3C-CSi, zirconium dopant on a carbon site (ZrC), 1×10²⁰ cm⁻³ neutral defects, zirconium relaxed off-site into a vacancy–interstitial-like configuration by PBEsol (partly with r²SCAN force constants) + T-matrix and Boltzmann transport (remark: the same calculation in r2SCAN missed its lab check; from a small supercell, whose images affect the defect strongly) => mean phonon-defect scattering rate from the mass change alone (2 THz) 0.75 ns⁻¹, mean phonon-defect scattering rate from the mass change alone (3 THz) 5.6 ns⁻¹, mean phonon-defect scattering rate from the mass change alone (4 THz) 35 ns⁻¹, mean phonon-defect scattering rate from the mass change alone (6 THz) 290 ns⁻¹, mean phonon-defect scattering rate from the mass change alone (8 THz) 84 ns⁻¹, mean phonon-defect scattering rate from the mass change alone (12 THz) 77 ns⁻¹
clean (0001)-oriented α-Al2O3 surface, surface O atom (bonded to 5 Al; 2.1 Å below the adsorbate-free surface's top heavy atom) beside reacted SiH2Cl2 (split into SiH2 (on O) and 2 × Cl (on Al)), surface concentration Γ = 0.73 nm⁻² by PBEsol ΔSCF on r²SCAN+rVV10 geometries (remark: its lab check passed, but had no case like this; other products may be lower) => core-level O 1s binding energy (from the vacuum level of the adsorbate-free surface, calibrated to one measured line) 535.94 eV, core-level O 1s binding-energy shift (relative to the substrate's own line) 0.47 eV